Calculations on the gas-phase reaction Sr(hfac)2 → Sr(hfac) + hfac (hfac: hexafluoroacetylacetonato) with a collision-limit estimate on r2SCAN-D4//PBE0-D3(BJ) (remark: not checked against measurements) yield a log10 of an upper bound on the high-pressure rate constant in s⁻¹ at 200 °C of -34.6, a log10 of an upper bound on the high-pressure rate constant in s⁻¹ at 300 °C of -24.9 and a log10 of an upper bound on the high-pressure rate constant in s⁻¹ at 400 °C of -18.0.

Calculations on the gas-phase reaction InF3(OMe2) → InF3 + Me2O with a collision-limit estimate on CCSD(T)//PBE0-D3(BJ) (remark: not checked against measurements) yield a log10 of an upper bound on the high-pressure rate constant in s⁻¹ at 200 °C of 4.1, a log10 of an upper bound on the high-pressure rate constant in s⁻¹ at 300 °C of 6.4 and a log10 of an upper bound on the high-pressure rate constant in s⁻¹ at 400 °C of 8.0.

Calculations on the gas-phase reaction TiCl(NH2)3 → TiCl(NH2)2 + NH2 with a collision-limit estimate on CCSD(T)//PBE0-D3(BJ) (remark: not checked against measurements) yield a log10 of an upper bound on the high-pressure rate constant in s⁻¹ at 200 °C of -20.6, a log10 of an upper bound on the high-pressure rate constant in s⁻¹ at 300 °C of -13.8 and a log10 of an upper bound on the high-pressure rate constant in s⁻¹ at 400 °C of -9.0.

With a collision-limit estimate on CCSD(T)//PBE0-D3(BJ), we obtain for the gas-phase reaction YCl2 → YCl + Cl (remark: not checked against measurements) a log10 of an upper bound on the high-pressure rate constant in s⁻¹ at 200 °C of -35.7, a log10 of an upper bound on the high-pressure rate constant in s⁻¹ at 300 °C of -26.8 and a log10 of an upper bound on the high-pressure rate constant in s⁻¹ at 400 °C of -20.6.

Calculations on the gas-phase reaction SbHCl2 → SbCl2 + H with a collision-limit estimate on PBE0-D3(BJ) (remark: not checked against measurements) yield a log10 of an upper bound on the high-pressure rate constant in s⁻¹ at 200 °C of -11.0, a log10 of an upper bound on the high-pressure rate constant in s⁻¹ at 300 °C of -6.2 and a log10 of an upper bound on the high-pressure rate constant in s⁻¹ at 400 °C of -2.8.

With a collision-limit estimate on PBE0-D3(BJ), we obtain for the gas-phase reaction HfCl(OH)3 → Hf(OH)3 + Cl (remark: not checked against measurements) a log10 of an upper bound on the high-pressure rate constant in s⁻¹ at 200 °C of -39.8, a log10 of an upper bound on the high-pressure rate constant in s⁻¹ at 300 °C of -30.0 and a log10 of an upper bound on the high-pressure rate constant in s⁻¹ at 400 °C of -23.2.

Calculations on the gas-phase reaction LaCl2(OSiMe3) → LaCl2 + OSiMe3 with a collision-limit estimate on ωB97M(2)//PBE0-D3(BJ) (remark: not checked against measurements) yield a log10 of an upper bound on the high-pressure rate constant in s⁻¹ at 200 °C of -43.4, a log10 of an upper bound on the high-pressure rate constant in s⁻¹ at 300 °C of -32.4 and a log10 of an upper bound on the high-pressure rate constant in s⁻¹ at 400 °C of -24.8.

Calculations on the gas-phase reaction Te(iBu)2 → Te(iBu) + iBu with a collision-limit estimate on CCSD(T)//PBE0-D3(BJ) (remark: not checked against measurements) yield a log10 of an upper bound on the high-pressure rate constant in s⁻¹ at 200 °C of -4.5, a log10 of an upper bound on the high-pressure rate constant in s⁻¹ at 300 °C of -0.1 and a log10 of an upper bound on the high-pressure rate constant in s⁻¹ at 400 °C of 3.0.

With a collision-limit estimate on r2SCAN-D4//PBE0-D3(BJ), we obtain for the gas-phase reaction MnCp(CO)2(py) → MnCp(CO)2 + pyridine (py: pyridine) (remark: not checked against measurements; a ground state's spin is unsure) a log10 of an upper bound on the high-pressure rate constant in s⁻¹ at 200 °C of 4.4, a log10 of an upper bound on the high-pressure rate constant in s⁻¹ at 300 °C of 7.3 and a log10 of an upper bound on the high-pressure rate constant in s⁻¹ at 400 °C of 9.2.

With a collision-limit estimate on ωB97M-V//PBE0-D3(BJ), we obtain for the gas-phase reaction GeH3(NH2) → GeH2(NH2) + H (remark: not checked against measurements) a log10 of an upper bound on the high-pressure rate constant in s⁻¹ at 200 °C of -20.4, a log10 of an upper bound on the high-pressure rate constant in s⁻¹ at 300 °C of -13.9 and a log10 of an upper bound on the high-pressure rate constant in s⁻¹ at 400 °C of -9.4.

Calculations on the gas-phase reaction BMe2(OiPr) → BMe2 + OiPr with a collision-limit estimate on PBE0-D3(BJ) (remark: not checked against measurements) yield a log10 of an upper bound on the high-pressure rate constant in s⁻¹ at 200 °C of -40.9, a log10 of an upper bound on the high-pressure rate constant in s⁻¹ at 300 °C of -30.3 and a log10 of an upper bound on the high-pressure rate constant in s⁻¹ at 400 °C of -22.8.

With a collision-limit estimate on ωB97M(2)//PBE0-D3(BJ), we obtain for the gas-phase reaction Ti(NMe2)2(OH)2 → Ti(NMe2)2(OH) + OH (remark: not checked against measurements) a log10 of an upper bound on the high-pressure rate constant in s⁻¹ at 200 °C of -33.9, a log10 of an upper bound on the high-pressure rate constant in s⁻¹ at 300 °C of -24.8 and a log10 of an upper bound on the high-pressure rate constant in s⁻¹ at 400 °C of -18.5.

Calculations on the gas-phase reaction BiCl2(OiPr) → BiCl2 + OiPr with a collision-limit estimate on PBE0-D3(BJ) (remark: not checked against measurements) yield a log10 of an upper bound on the high-pressure rate constant in s⁻¹ at 200 °C of -7.9, a log10 of an upper bound on the high-pressure rate constant in s⁻¹ at 300 °C of -3.1 and a log10 of an upper bound on the high-pressure rate constant in s⁻¹ at 400 °C of 0.3.

Calculations on the gas-phase reaction BiH2(OH) → BiH2 + OH with a collision-limit estimate on ωB97M-V//PBE0-D3(BJ) (remark: not checked against measurements) yield a log10 of an upper bound on the high-pressure rate constant in s⁻¹ at 200 °C of -13.2, a log10 of an upper bound on the high-pressure rate constant in s⁻¹ at 300 °C of -7.9 and a log10 of an upper bound on the high-pressure rate constant in s⁻¹ at 400 °C of -4.2.

With a collision-limit estimate on ωB97M-V//PBE0-D3(BJ), we obtain for the gas-phase reaction Co(allyl)(CO)3 → Co(CO)3 + allyl (remark: not checked against measurements; unsure, as CCSD(T) disagrees) a log10 of an upper bound on the high-pressure rate constant in s⁻¹ at 200 °C of -3.0, a log10 of an upper bound on the high-pressure rate constant in s⁻¹ at 300 °C of 1.0 and a log10 of an upper bound on the high-pressure rate constant in s⁻¹ at 400 °C of 3.8.

With a collision-limit estimate on CCSD(T)//PBE0-D3(BJ), we obtain for the gas-phase reaction GeH3(OiPr) → GeH3 + OiPr (remark: not checked against measurements) a log10 of an upper bound on the high-pressure rate constant in s⁻¹ at 200 °C of -22.9, a log10 of an upper bound on the high-pressure rate constant in s⁻¹ at 300 °C of -15.7 and a log10 of an upper bound on the high-pressure rate constant in s⁻¹ at 400 °C of -10.6.

Calculations on the gas-phase reaction Ti(C5Me5)(OtBu)3 → Ti(C5Me5)(OtBu)2 + OtBu with a collision-limit estimate on PBE0-D3(BJ) (remark: not checked against measurements) yield a log10 of an upper bound on the high-pressure rate constant in s⁻¹ at 200 °C of -16.9, a log10 of an upper bound on the high-pressure rate constant in s⁻¹ at 300 °C of -10.3 and a log10 of an upper bound on the high-pressure rate constant in s⁻¹ at 400 °C of -5.6.

With a collision-limit estimate on ωB97M-V//PBE0-D3(BJ), we obtain for the gas-phase reaction LaCl3(AsH3) → LaCl3 + AsH3 (remark: not checked against measurements) a log10 of an upper bound on the high-pressure rate constant in s⁻¹ at 200 °C of 11.1, a log10 of an upper bound on the high-pressure rate constant in s⁻¹ at 300 °C of 12.1 and a log10 of an upper bound on the high-pressure rate constant in s⁻¹ at 400 °C of 12.9.

Calculations on the gas-phase reaction AlEt3(CO) → AlEt3 + CO with a collision-limit estimate on r2SCAN-D4//PBE0-D3(BJ) (remark: not checked against measurements) yield a log10 of an upper bound on the high-pressure rate constant in s⁻¹ at 200 °C of 12.4.

Calculations on the gas-phase reaction SiF3(hfac) → SiF3 + hfac (hfac: hexafluoroacetylacetonato) with a collision-limit estimate on PBE0-D3(BJ) (remark: not checked against measurements) yield a log10 of an upper bound on the high-pressure rate constant in s⁻¹ at 200 °C of -27.2, a log10 of an upper bound on the high-pressure rate constant in s⁻¹ at 300 °C of -18.8 and a log10 of an upper bound on the high-pressure rate constant in s⁻¹ at 400 °C of -12.9.

With a collision-limit estimate on ωB97M(2)//PBE0-D3(BJ), we obtain for the gas-phase reaction AlH3(NCMe) → AlH3 + MeCN (NCMe: acetonitrile) (remark: not checked against measurements) a log10 of an upper bound on the high-pressure rate constant in s⁻¹ at 200 °C of 7.4, a log10 of an upper bound on the high-pressure rate constant in s⁻¹ at 300 °C of 9.0 and a log10 of an upper bound on the high-pressure rate constant in s⁻¹ at 400 °C of 10.1.

Calculations on the gas-phase reaction ReO3Me → ReO3 + Me with a collision-limit estimate on CCSD(T)//PBE0-D3(BJ) (remark: not checked against measurements) yield a log10 of an upper bound on the high-pressure rate constant in s⁻¹ at 200 °C of -17.9, a log10 of an upper bound on the high-pressure rate constant in s⁻¹ at 300 °C of -11.6 and a log10 of an upper bound on the high-pressure rate constant in s⁻¹ at 400 °C of -7.1.

With a collision-limit estimate on r2SCAN-D4//PBE0-D3(BJ), we obtain for the gas-phase reaction ZrBr3 → ZrBr2 + Br (remark: not checked against measurements; a ground state's spin is unsure) a log10 of an upper bound on the high-pressure rate constant in s⁻¹ at 200 °C of -32.2, a log10 of an upper bound on the high-pressure rate constant in s⁻¹ at 300 °C of -23.6 and a log10 of an upper bound on the high-pressure rate constant in s⁻¹ at 400 °C of -17.6.

Calculations on the gas-phase reaction Ga(hmds)3 → Ga(hmds)2 + hmds (hmds: bis(trimethylsilyl)amido) with a collision-limit estimate on PBE0-D3(BJ) (remark: not checked against measurements) yield a log10 of an upper bound on the high-pressure rate constant in s⁻¹ at 200 °C of -18.2, a log10 of an upper bound on the high-pressure rate constant in s⁻¹ at 300 °C of -10.8 and a log10 of an upper bound on the high-pressure rate constant in s⁻¹ at 400 °C of -5.6.